formula; space group; method; remark; net magnetic moment [μB/atom]; lab value
ZnMnTc2O6; R3; r²SCAN; -; 0.50; -
ScAlSe3; R3c; r²SCAN; -; 0.00; -
LuMn2Te5; P4/nmm; r²SCAN; -; 0.00; -
BaLaON; P2_1/c; GGA-PBE; -; 0.00; -
MgPd2; Immm; r²SCAN; -; 0.00; -
V2H; P3221; r²SCAN; -; 0.00; -
NbReTe; F-43m; r²SCAN; -; 0.00; -
cubic Laves phase HfCo2; -; r²SCAN; -; 0.68; -
Gd3Rh2IrSn3; P-62m; r²SCAN; -; 2.45; -
CsRa2Br5; I4/mcm; r2SCAN+rVV10; -; 0.00; -
GaGe2As; Pmm2; r²SCAN; -; 0.00; -
NbVF7; Cmcm; r2SCAN+U; -; 0.00; -
KSn2Br5; I4/mcm; r2SCAN+rVV10; -; 0.00; -
Rb2AgAsSe4; I-42m; r2SCAN+rVV10; -; 0.00; -
Li2NdTl; Fm-3m; r²SCAN; 4f moments left out; 0.00; -
Pr2Ti2O5S2; I4/mmm; r²SCAN; 4f moments left out; 0.00; -
RhSnS; P2_1/c; r2SCAN+rVV10; -; 0.00; -
Ba2HfS4; I4/mmm; r2SCAN+D3; -; 0.00; -
K2UReO6; Fm-3m; r²SCAN; -; 0.30; -
FeSb2Se4; C2/m; r2SCAN+rVV10; -; 0.00; -
ZrI2Br; C2/m; r²SCAN; -; 0.00; -
GdMn2; Fd-3m; r2SCAN+rVV10; -; 0.00; saturation moment per atom 0.933 μB (0 K)
Ti2NiBeGe2; P-4m2; r2SCAN+rVV10; -; 0.00; -
ordered Bi2Te1.5Se1.5; P-3m1; r2SCAN+rVV10; -; 0.00; -